VS in P63mc, spins up-up-down-down by r2SCAN (remark: doubtful) => relative energy (FM start = 0) 27.12 meV per V atom
TiV3Te8 in R-3m, spins 120° order by LDA (remark: doubtful) => relative energy (FM start = 0) 2.670 meV per V atom